First-principles data

Ca₃Au₂Zn₂P₄ in P-3m1
functional: r²SCAN
shear modulus: 40.6 GPa
Young's modulus: 103 GPa
Poisson ratio: 0.27
density: 5.74 g/cm³
hydrostatic bulk modulus: 73.5 GPa
universal anisotropy index: 0.24

CaRh₄B in P6/mmm
functional: r²SCAN
states at the Fermi level: 0.92 per eV per atom

Zr₅Ga₂Se₂ in Cmce
functional: r²SCAN
electrons per atom (filled shells, Zr 4d): 3.2
band centre from the Fermi level (filled shells, Zr 4d): -2.15 eV
electrons per atom (filled shells, Ga 4s): 1.1
band centre from the Fermi level (filled shells, Ga 4s): -6.93 eV
electrons per atom (filled shells, Ga 4p): 2.4
band centre from the Fermi level (filled shells, Ga 4p): -2.48 eV

TlIO₂Cl₂ in Cmcm
functional: r2SCAN+rVV10 shifted to the HSE06 gap
refractive index at 589 nm (along a): 2.95
refractive index at 589 nm (along b): 1.93
refractive index at 589 nm (along c): 2.26

RbTlGeSe₃ in C2/m
functional: r2SCAN+rVV10
band centre from the valence band top (filled shells, Ge 4s): -9.31 eV
electrons per atom (filled shells, Ge 4p): 2.3
electrons per atom (filled shells, Se 4p): 4.6
band centre from the valence band top (filled shells, Se 4p): -1.82 eV

ScAm₂NbO₆ in P2₁/c
functional: r2SCAN shifted to the HSE06 gap
refractive index at 589 nm (at 17° from c): 0.75
refractive index at 589 nm (along b): 0.80
refractive index at 589 nm (at 18° from a): 0.64

V₂Fe₃Ni₃ in Pmmm
functional: r²SCAN
magnetisation: 0.47 T
spin polarisation at Fermi level: -90 %

ordered LiHg₀.₅Zn₀.₅Cl₃ in R3
functional: r²SCAN
volume: 20.7 Å³ per atom

MnAlCl₅ in C2/c
functional: HSE
computed least direct gap: 5.34 eV

C₈H₁₆N₂O₆S in C2/c
functional: HSE
computed band gap: 4.26 eV

C₂₈H₄₀NiO₂P₂ in P-1
functional: r2SCAN+rVV10
bulk over shear modulus: 2.06
longitudinal sound speed: 3.45 km/s
transverse sound speed: 1.87 km/s
mean sound speed: 2.09 km/s
Debye temperature: 299 K
minimum lattice thermal conductivity: 0.92 W/(m K)

NbMnAs in Pnma
functional: r²SCAN
states at the Fermi level: 0.45 per eV per atom

ScTiSnC in P6₃mc
functional: r²SCAN
states at Fermi level with spin-orbit coupling: 0.29 per eV per atom

ScZr₂N₂ in Immm
functional: r²SCAN
states at the Fermi level: 0.57 per eV per atom

TbSeI in Pmmn
functional: r2SCAN+rVV10 shifted to the HSE06 gap
remark: 4f levels left out
onset of direct absorption at 1 per μm: 3.47 eV
computed onset above band gap: 0.46 eV
onset of direct absorption at 10 per μm: 3.62 eV
direct absorption at 589 nm: 0.00 per μm
efficiency of an ideal solar cell 0.5 μm thick by direct absorption: 1.5 %

Ba₂InIrO₆ in Fm-3m
functional: r²SCAN
reflectance (450 nm): 20 %
reflectance (550 nm): 19 %
reflectance (633 nm): 23 %
reflectance (650 nm): 22 %

Ba₃UVS₆ in R-3c
functional: r2SCAN+rVV10
density: 5.26 g/cm³

Rb₂VS₃ in Cmcm
functional: r2SCAN+rVV10
electrons per atom (filled shells, Rb 4p): 6.0
band centre from the valence band top (filled shells, Rb 4p): -11.11 eV
electrons per atom (filled shells, V 3d): 3.7
band centre from the valence band top (filled shells, V 3d): -2.27 eV
electrons per atom (filled shells, S 3p): 4.9
band centre from the valence band top (filled shells, S 3p): -2.51 eV

Cr₃Rh₄Ga in I4/mmm
functional: r²SCAN
electrons per atom (filled shells, Ga 4p): 2.3
band centre from the Fermi level (filled shells, Ga 4p): -3.71 eV

Sm2Tl in Pmmn
functional: r²SCAN
wavelength (dip in reflectance): 420 nm
reflectance (dip in reflectance): 43 %

Er₁₀Ru₁₀C₁₉ in Cm
functional: r²SCAN
mean Bader basin volume (Er): 13.4 Å³
mean Bader basin volume (Ru): 16.1 Å³
mean Bader basin volume (C): 10.1 Å³

Pt₇AlSi₂ in I4/mmm
functional: r²SCAN
mean Bader basin volume (Pt): 18.8 Å³
mean Bader basin volume (Al): 5.4 Å³
mean Bader basin volume (Si): 7.3 Å³

Sr₅Si₂N₆ in C2/m
functional: r2SCAN with spin–orbit coupling
valence spin splitting: 0.00 meV
valence spin splitting coefficient α: 0.00 eV Å
conduction spin splitting: 0.00 meV
conduction spin splitting coefficient α: 0.00 eV Å

Na₃CrH₇ in Cm
functional: r²SCAN
electron effective mass: 1.50 electron masses

C₄H₁₂N₂NiO₆S₂ in P2₁/c
functional: r2SCAN+rVV10
electrons per atom (filled shells, N 2p): 4.1
band centre from the valence band top (filled shells, N 2p): -5.65 eV
electrons per atom (filled shells, H 1s): 0.6
band centre from the valence band top (filled shells, H 1s): -6.21 eV
electrons per atom (filled shells, Ni 3d): 8.3
band centre from the valence band top (filled shells, Ni 3d): -1.58 eV

K₂CaCr₂O₈·2H₂O in P-1
functional: r²SCAN
mean Bader basin volume (K): 19.5 Å³
mean Bader basin volume (Ca): 12.0 Å³
mean Bader basin volume (Cr): 7.3 Å³
mean Bader basin volume (O): 18.1 Å³
mean Bader basin volume (H): 1.6 Å³

BaSn2Bi2 in R-3m
functional: r2SCAN+rVV10
mean Bader charge (Ba): 1.23 e
mean Bader charge (Sn): 0.25 e
mean Bader charge (Bi): -0.86 e

Sc₈NiCu₂ in C2/m
functional: r²SCAN
quadrupole coupling size (Cu): 21.7 MHz
highest NQR line (Cu): 11.3 MHz

BaSrAuN in Cmcm
functional: r2SCAN+rVV10 shifted to the HSE06 gap
refractive index at long wavelengths: 4.33
electronic permittivity: 18.7
refractive index at 589 nm: 3.10
birefringence at long wavelengths: 1.256
birefringence at 589 nm: 1.657
onset of direct absorption at 1 per μm: 0.24 eV

Au₅Zn₂ in C2/c
functional: r²SCAN
colour CIELAB (L*): 92
colour CIELAB (a*): -3
colour CIELAB (b*): 17
colour CIELAB (C*): 17

Cr₅O₉ in P-1
functional: r2SCAN+U
resistivity times mean free path along worst axis: 110 ×10⁻¹⁶ Ω m²
spin polarisation of current: 100 %

CuCd₂F₈ in C2/m
functional: r²SCAN
largest spin moment within a sphere: 0.64 μB